DFT results

ωB97M(2)//PBE0-D3(BJ) run on gas-phase reaction [Zr(vinyl)4]2 → 2 Zr(vinyl)4 (remark: not checked against measurements) finished: Δ_dissH(298 K) = 79.2 kJ/mol
r2SCAN-D4//PBE0-D3(BJ) run on gas-phase reaction [GaCl2(SMe)]2 → 2 GaCl2(SMe) (remark: not checked against measurements) finished: Δ_dissH(298 K) = 159.0 kJ/mol